## BNB* → BN* + B* on Ir(211)
rev-vdW-DF2 results
N-B distance in the transition state (breaking bond): 2.36 Å
magnitude of the transition state's imaginary frequency (rigid slab): 229 cm-1
net Bader charge on the adsorbate in the transition state: 0.12 e
zero-point correction to the forward barrier: -0.03 eV

## NBN* → BN* + N* on Mo(321)
rev-vdW-DF2 results
N-B distance in the transition state (breaking bond): 2.19 Å
magnitude of the transition state's imaginary frequency (rigid slab): 238 cm-1
net Bader charge on the adsorbate in the transition state: -2.17 e
zero-point correction to the forward barrier: -0.04 eV